Simulation summary

According to DFT (r2SCAN), hexagonal Sn6V6Zr in P6/mmm, No. 191 has an interband ε2 (3 eV) of 14 and an interband ε2 (5 eV) of 15.
At the DFT (r2SCAN) level, orthorhombic Ag2Ga3In8 in Cmmm, No. 65 shows an interband ε2 (3 eV) of 6.9 and an interband ε2 (5 eV) of 1.5.